crystal & case & theory & increase in potential energy at t = 6.87 fs [eV] & increase in potential energy at t = 15.18 fs [eV] & increase in potential energy at t = 24.18 fs [eV] & increase in potential energy at t = 36.18 fs [eV] & increase in potential energy at t = 51.18 fs [eV] & increase in potential energy at t = 67.68 fs [eV] \\
\hline
H-terminated Si(111) (initially one H per surface Si) with 2.6 H atoms per nm² replaced by F & recoil ejection of F from the surface, kick along the outward normal to the F atom, which has 1 F-Si bond to the surface and is outermost, 1.15 nm² cell at 0 K, one trajectory after a recoil of 6.659 eV & r2SCAN molecular dynamics & 1.64 & 3.31 & 4.37 & 5.13 & 5.52 & 5.64 \\